First-principles data

r2SCAN gives AgMg₂GaS₄ (space group No. 31) a theoretical band gap of 2.81 eV.
PBE gives an atomically thin sheet of Bi₂Se₃ (+1% biaxial strain in its plane) an ionization energy of 6.01 eV.
PBEsol gives MnO2 (space group Fd-3m) an energy of formation of -1.72 eV/atom. In experiments on MnO2 (pyrolusite, P42/mnm), the formation enthalpy is -520.9 kJ/mol (298 K).
PET-OMat-S (machine-learned potential) gives Ru₄IrNi₃ (space group No. 42) (remark: without LO-TO splitting) a top optical phonon of 257 cm-1.